First-principles data

O(2×1)/Mo(110) with threefold-hollow adsorption at θ_O = 0.5, surface Mo atom (bonded to O and 10 Mo, and to O of the adsorbate; 1.1 Å below the adsorbate-free surface's top heavy atom) beside reacted 2,2,6,6-tetramethyl-3,5-heptanedione (enol) (split into C11H19O2 (on Mo) and H (on O)), adsorbed at an areal density of 0.55/nm²; r2SCAN ΔSCF on r2SCAN+rVV10 geometries (remark: its lab check passed, but had no case like this; other products may be lower); core-level Mo 3d5/2 binding energy (from the Fermi level, calibrated to one measured line): 228.12 eV; core-level Mo 3d5/2 binding-energy shift (relative to the substrate's own line): 0.23 eV; initial-state part of the Mo 3d5/2 shift (relative to the substrate's own line): 0.39 eV; final-state (screening) part of the Mo 3d5/2 shift (relative to the substrate's own line): -0.16 eV
a-SiO2 with OH coverage of 4.1 nm⁻², Mo atom (bonded to 5 Cl, and to O of the surface) of intact adsorbed MoCl5, adsorbed at an areal density of 0.69/nm²; r2SCAN ΔSCF on r2SCAN+rVV10 geometries (remark: its lab check passed, but had no case like this; one small patch, and a learned potential made the glass; the surface is metastable, as it has a lower form; its calibration, in a metal, may not carry over; about the mean of a spin-split line; less sure for a transition metal in a compound); core-level Mo 3d5/2 binding energy (from the vacuum level of the adsorbate-free surface, calibrated to one measured line): 238.51 eV
distorted cubic TaN(100) without adsorbates, Mo atom (in ClMoO2; bonded to 2 O and Cl, and to N and Ta of the surface) of the adsorbed product of the step MoO2Cl2 → MoO2Cl* + Cl*, adsorbed at an areal density of 0.65/nm²; RPBE ΔSCF on r2SCAN+rVV10 geometries (remark: its lab check passed, but had no case like this; the thin slab distorts; the surface is metastable, as it has a lower form; the program warned about the relaxation's electronic state; the slab is probably too thin, so it may be 0.4 eV off; its calibration, in a metal, may not carry over; the product may have lower forms; less sure for a transition metal in a compound); core-level Mo 3d5/2 binding energy (from the Fermi level, calibrated to one measured line): 228.49 eV
Mo(110)/a-SiO2/Mo(110) stack with 1.8 extra O atoms per nm², Mo atom (bonded to 1 N at 2.14 Å, 8 Mo at 2.58 to 3.19 Å and 1 Si at 2.58 Å; bonded to the added N; in the electrode's outer plane) at N on O's site (1.5 Å outside the electrode's outer plane) in a stack; r2SCAN ΔSCF (remark: atoms' shifts narrowly missed their lab check; one small model of the interface; the stack has a lower, rebuilt form); core-level Mo 3d5/2 binding energy (from the Fermi level, calibrated to one measured line): 227.85 eV; core-level Mo 3d binding-energy shift (relative to the mean line inside the electrode without the defect): -0.22 eV